[binary-encounter-Bethe (BEB) theory on G0W0 levels//ωB97X-D3(BJ)] gaseous Mn(NH2)(CO)3, name: amidotricarbonylmanganese (remark: not checked against measurements): maximum total electron ionization cross section σ_max = 16.0 Å², incident electron energy at maximum ionization cross section = 93 eV
[binary-encounter-Bethe (BEB) theory on G0W0 levels//ωB97X-D3(BJ)] gaseous TiOCl2, name: dichlorooxotitanium (remark: not checked against measurements): maximum total electron ionization cross section σ_max = 11.4 Å², incident electron energy at maximum ionization cross section = 77 eV
[binary-encounter-Bethe (BEB) theory on G0W0 levels//ωB97X-D3(BJ)] gaseous SiCl(OMe), name: chloro(methoxo)silicon (remark: this method missed its lab check): maximum total electron ionization cross section σ_max = 11.3 Å²
[binary-encounter-Bethe (BEB) theory on G0W0 levels//ωB97X-D3(BJ)] gaseous Si(vinyl)Cl3, name: trichloro(vinyl)silane (remark: this method missed its lab check): maximum total electron ionization cross section σ_max = 17.7 Å²
[binary-encounter-Bethe (BEB) theory on Hartree-Fock orbitals with an ωB97M-V threshold] gaseous CoS, name: cobalt monosulfide (remark: not checked against measurements): maximum total electron ionization cross section σ_max = 7.72 Å²
[binary-encounter-Bethe (BEB) theory on G0W0 levels//ωB97X-D3(BJ)] gaseous Mo(MeCp)(CO)2, name: dicarbonyl(methylcyclopentadienyl)molybdenum (remark: not checked against measurements): maximum total electron ionization cross section σ_max = 27.8 Å², incident electron energy at maximum ionization cross section = 74 eV
[binary-encounter-Bethe (BEB) theory on G0W0 levels//ωB97X-D3(BJ)] gaseous ReOCl, name: chlorooxorhenium (remark: not checked against measurements): maximum total electron ionization cross section σ_max = 10.5 Å², incident electron energy at maximum ionization cross section = 74 eV
[binary-encounter-Bethe (BEB) theory on G0W0 levels//ωB97X-D3(BJ)] gaseous BBr, name: boron monobromide (remark: this method missed its lab check): maximum total electron ionization cross section σ_max = 6.12 Å²
[binary-encounter-Bethe (BEB) theory on G0W0 levels//ωB97X-D3(BJ)] gaseous AsH(NHMe)2, name: bis(methylamino)arsine (remark: this method missed its lab check): maximum total electron ionization cross section σ_max = 15.9 Å²
[binary-encounter-Bethe (BEB) theory on G0W0 levels//ωB97X-D3(BJ)] gaseous SiMe2(NHtBu), name: (tert-butylamido)dimethylsilicon (remark: this method missed its lab check): maximum total electron ionization cross section σ_max = 24.7 Å²
[binary-encounter-Bethe (BEB) theory on Hartree-Fock orbitals with an ωB97M-V threshold] gaseous GeCl3(NEt2), name: trichloro(diethylamino)germane (remark: this method missed its lab check): maximum total electron ionization cross section σ_max = 23.8 Å²
[binary-encounter-Bethe (BEB) theory on G0W0 levels//ωB97X-D3(BJ)] gaseous MoCpBr, name: bromo(cyclopentadienyl)molybdenum (remark: not checked against measurements): maximum total electron ionization cross section σ_max = 22.9 Å², incident electron energy at maximum ionization cross section = 66 eV
[binary-encounter-Bethe (BEB) theory on G0W0 levels//ωB97X-D3(BJ)] gaseous Si(SH)3, name: tris(sulfanyl)silicon (remark: this method missed its lab check): maximum total electron ionization cross section σ_max = 16.4 Å²
[binary-encounter-Bethe (BEB) theory on Hartree-Fock orbitals with an ωB97M-V threshold] gaseous Mg(CF3)Cl, name: chloro(trifluoromethyl)magnesium (remark: this method missed its lab check): maximum total electron ionization cross section σ_max = 9.49 Å²
[binary-encounter-Bethe (BEB) theory on G0W0 levels//ωB97X-D3(BJ)] gaseous PbF3, name: lead trifluoride (remark: this method missed its lab check; too low, as an outer core shell is left out): maximum total electron ionization cross section σ_max = 7.15 Å²
[binary-encounter-Bethe (BEB) theory on G0W0 levels//ωB97X-D3(BJ)] gaseous InH2(NH2), name: amidodihydridoindium (remark: this method missed its lab check): maximum total electron ionization cross section σ_max = 8.22 Å²